Calculated properties

| compound | symmetry | system | functional | remark | result |
|---|---|---|---|---|---|
| Ta | Im-3m | Re on Ta's site at the ⟨100⟩ edge dislocation, Burgers vector ⟨100⟩, line along ⟨011⟩, glide plane (011), one defect per 9.3 Å of line | DFT (PBEsol) | - | distance from Re to its nearest atom (at the core) 2.59 Å; Löwdin charge of Re (at the core) 0.14 e; distance of its best site from the core's centre 1.2 Å; excess Voronoi volume of its best site in the clean core -9.6 % |
| Ba-doped antipolar orthorhombic Pbca Hf$_{0.5}$Zr$_{0.5}$O$_2$ with 6.25% Ba on the cation sites and 3.12% charge-compensating O vacancies on the O sites | - | in-plane cell vectors of the polar phase's (001) plane scaled by +2% biaxial strain, own orientation of lowest energy, one special quasi-random Hf$_{15}$Zr$_{15}$Ba$_2$O$_{62}$ cell | DFT-LDA | not checked against measurements | shortest edge of the pseudocubic cell 4.904 Å; middle edge of the pseudocubic cell 5.092 Å; longest edge of the pseudocubic cell 5.345 Å |
| the reaction RuF5* → RuF4* + F* on Ru(0001) precovered with 4.9 C2H5 per nm² | - | 1.02 nm² cell | harmonic transition-state theory on optB88-vdW//rev-vdW-DF2 | the same calculation in rev-vdW-DF2 missed its lab check on clean surfaces' barriers; the layer has a lower arrangement that the search missed; the search may have missed a lower arrangement of the layer; any barrier to entering the layer is left out; may be too fast, as any rise to the separated fragments isn't counted; further bonds break past the saddle | log10 of the reaction probability per collision from the gas (300 °C, if the layer doesn't block it) 0.0 |
| the reaction Al(CH3CH(CH2)CH3)2(hfac)* → Al(CH3CH(CH2)CH3)2* + hfac* on Al/Cu-terminated η2-CuAl(001) (axes b < c < a) | - | hfac: hexafluoroacetylacetonate | rev-vdW-DF2 | this method missed its lab check; only an estimate, as no saddle converged | activation barrier from the adsorbed reactant 1.28 eV; energy of the transition state relative to the gas-phase reactant -1.74 eV |
| the aqueous cleavage of the Si-N bond of Si(NH2)2(OH)-N(SiH3)2 (a cluster model of silicon nitride) by HF2⁻ with NH4⁺ | - | 3 further explicit waters, etchant at 1 mol/L, its parts already together, associative path | LC-ωPBE-D3(BJ)/SMD//B3LYP-D4 | this method missed its lab check | Gibbs energy of the product complex relative to the separated reactants (25 °C) -52.7 kJ/mol |
| wurtzite GaN | P6$_3$mc | $\mathrm{Be_{Ga}}$, charge -1, C3v symmetry, local vibrational mode: the 2nd highest of 2, in a phonon gap | r2SCAN meta-GGA | - | share of the mode's kinetic energy (on the defect's Be) 0.30; share of the mode's kinetic energy (on an N 1.83 Å from the defect's Be, the higher in share of 2 such) 0.28; share of the mode's kinetic energy (on an N 1.82 Å from the defect's Be, the higher in share of 2 such) 0.08; share of the mode's kinetic energy (on an N 1.83 Å from the defect's Be, the lower in share of 2 such) 0.07; share of the mode's kinetic energy (on an N 1.82 Å from the defect's Be, the lower in share of 2 such) 0.06; angle of the motion from the c axis (for the defect's Be) 3 degrees |
| InF3(01-12) | - | ligand transfer F* + AlCl2(CH3) → Cl* + AlFCl(CH3), which hands Cl to a top In atom (originally bonded to 6 F), 1.17 nm² cell | RPBE//r²SCAN+rVV10 | not checked against measurements | adsorption energy before reaction (negative if bound) -1.06 eV |
| PFO(ads) → PO(ads) + F(ads) on the Rh(100) surface | - | - | rev-vdW-DF2 | this method missed its lab check | activation barrier from the adsorbed reactant 1.04 eV |
| reaction Al(N(CH3)2)3* → Al(N(CH3)2)2* + N(CH3)2* on Al/Sc-terminated Al3Sc(111) precovered with 2.5 (Cp) per nm² | - | A = 2.03 nm² | harmonic transition-state theory on RPBE//rev-vdW-DF2 | the surface itself rearranges; may be too fast, as any rise to the separated fragments isn't counted; the reactant is unbound in this method, so this means little | log10 of the forward rate constant in s⁻¹ (200 °C) 7.0; log10 of the forward rate constant in s⁻¹ (300 °C) 8.1; log10 of the forward rate constant in s⁻¹ (400 °C) 8.9 |
| gas-phase dissociative ionization e⁻ + Ru(MeCp)(NH2) → Ru(MeCp) + NH2⁺ + 2 e⁻ | - | - | CCSD(T)//ωB97X-D3(BJ) | not checked against measurements; some of this molecule's thresholds have a large triples correction | thermochemical threshold energy at 0 K 15.29 eV |
| alpha-BeO | - | $\mathrm{Li_{Be}}$–$\mathrm{V_{O}}$ pair, lowest-energy structure taken separately for each charge | r2SCAN meta-GGA | not checked against measurements | transition level above valence band (0/-1) 4.23 eV; pressure coefficient of the transition level's height above the valence band (0/-1) -11 meV/GPa; pressure coefficient of the transition level's depth below the conduction band (0/-1) 61 meV/GPa |
| a Ga dangling bond (backed by three As) near the interface of Al2O3 on In0.5Ga0.5As(110) | - | 0.8 Å into the In0.5Ga0.5As from interface 2, the lower (110) face of In0.5Ga0.5As against Al2O3, total charge 0, reaction: Ga-H → bare Ga + H in a nearby bond | r2SCAN meta-GGA | one path at one site in one model; the bonds that change differ from those named; not checked against measurements | forward barrier 1.43 eV |